α-Al2O3 (space group R-3c), Hg on Al's site, charge 0, spin 1/2, about C1 symmetry, nucleus: O with 3 Al at 1.83 to 1.96 Å and 1 Hg at 2.28 Å, 2.69 Å from the atom with the most spin | hybrid DFT (HSE06) | p-orbital spin population in the atom's PAW sphere: 0.073 electrons
m-zirconium oxide, substitutional Os on the Zr site, charge +1, spin 3/2, about C1 symmetry, nucleus: O with 1 Os at 1.94 Å and 2 Zr at 2.12 to 2.13 Å, 1.94 Å from the atom with the most spin | hybrid DFT (HSE06) | p-orbital spin population in the atom's PAW sphere: 0.066 electrons
β-gallia, substitutional Li on the Ga site next to substitutional Zn on the Ga site, charge 0, spin 1/2, on the Ga site with 4 O at a mean 1.84 Å and the Ga site with 4 O at a mean 1.84 Å, about C1 symmetry, nucleus: O with 2 Ga at 1.87 to 1.98 Å and 1 Li at 1.93 Å, with the most spin | hybrid DFT (HSE06) | p-orbital spin population in the atom's PAW sphere: 0.544 electrons
monoclinic hafnium dioxide (space group P21/c, no. 14), substitutional Ca on the Hf site next to substitutional N on the O site, charge 0, spin 1/2, on the O site with 3 Hf at a mean 2.08 Å, about C1 symmetry, nucleus: O with 3 Hf at 2.05 to 2.12 Å, 2.53 Å from the atom with the most spin | hybrid DFT (HSE06) | p-orbital spin population in the atom's PAW sphere: 0.024 electrons
wurtzite AlN (space group P63mc), Li on Al's site next to Ti on Al's site, charge 0, spin 1/2, about Cs symmetry, nucleus: N with 4 Al at 1.89 to 1.91 Å, 2.88 Å from the atom with the most spin, mean of 2 alike | hybrid DFT (HSE06) | p-orbital spin population in the atom's PAW sphere: 0.032 electrons
HfSiO4 (space group I41/amd), Si on Hf's site next to Si on Hf's site, charge +1, spin 1/2, about C1 symmetry, nucleus: O with 1 Si at 1.63 Å and 2 Hf at 2.12 to 2.28 Å, 2.8 Å from the atom with the most spin | hybrid DFT (HSE06) | p-orbital spin population in the atom's PAW sphere: 0.020 electrons
HfZrO4 (hafnium zirconate) (space group Pc, no. 7), substitutional W on the Hf site next to the O vacancy, polar orthorhombic phase, Hf and Zr in alternate (001) planes, charge +1, spin 1/2, on the O site with 2 Hf and 2 Zr at a mean 2.19 Å, about C1 symmetry, nucleus: O with 1 W at 2.03 Å, 1 Zr at 2.11 Å and 1 Hf at 2.12 Å, 2.03 Å from the atom with the most spin | hybrid DFT (HSE06) | p-orbital spin population in the atom's PAW sphere: -0.003 electrons
C (carbon) (space group Fd-3m, no. 227), substitutional B next to substitutional O, charge -2, spin 1/2, about C1 symmetry, nucleus: O with 1 C at 1.34 Å and 1 B at 1.44 Å, part of the defect, 1.99 Å from the atom with the most spin | hybrid DFT (HSE06) | p-orbital spin population in the atom's PAW sphere: 0.097 electrons
bixbyite yttrium(III) oxide, substitutional Ca on the Y site next to substitutional Zr on the Y site, charge +1, spin 1/2, on the Y site with 6 O at a mean 2.28 Å and the Y site with 6 O at a mean 2.28 Å, about C1 symmetry, nucleus: O with 4 Y at 2.22 to 2.37 Å, 2.98 Å from the atom with the most spin | hybrid DFT (HSE06) | p-orbital spin population in the atom's PAW sphere: 0.039 electrons
MgO (magnesia), substitutional Na on the Mg site next to the Mg vacancy, charge +1, spin 2, about C2v symmetry, nucleus: O with 4 Mg at 2.02 to 2.21 Å and 1 Na at 2.25 Å, with the most spin, mean of 2 alike | hybrid DFT (HSE06) | p-orbital spin population in the atom's PAW sphere: 0.647 electrons
alpha-quartz silicon dioxide, substitutional B on the Si site next to a K interstitial defect, charge +1, spin 1/2, about C1 symmetry, nucleus: O with 1 Si at 1.65 Å and 1 K at 2.44 Å, with the most spin | hybrid DFT (HSE06) | p-orbital spin population in the atom's PAW sphere: 0.709 electrons
tetragonal strontium titanium oxide, substitutional Co on the Ti site, charge 0, spin 1/2, about C1 symmetry, nucleus: O with 1 Co at 1.91 Å, 1 Ti at 1.98 Å and 4 Sr at 2.66 to 2.77 Å, 1.91 Å from the atom with the most spin | hybrid DFT (HSE06) (remark: some of the distortion may be the host's own) | p-orbital spin population in the atom's PAW sphere: -0.042 electrons